Calculated properties

We ran r2SCAN on indium at the molybdenum position in ordered W0.5Mo0.5O2 [C2/m, No. 12] (1 of 6 replaced) and found that its energy of substitution is 2.0 eV.